## cubic distrontium silicide (space group Fm-3m, cubic), (001) in-plane biaxial strain of +1.6%
DFT (LDA) results
calculated bandgap: 0.27 eV